Crystal & System & Functional & Remark & E$_f$ (q = -1) [eV] \\
\hline
substitutional fluorine impurity (F_O) in an amorphous oxide of Ga and Zn in the atomic ratio 1:5 & replacing O that was bonded to Zn at 1.90, 1.95, 1.99 and 2.06 Å, Fermi energy at the conduction band edge, with respect to ½F$_2$ and ½O$_2$ & DD-PBE0 & a learned potential made the glass; not checked against measurements; one site in one model; includes a lasting rearrangement of the glass & -0.05 \\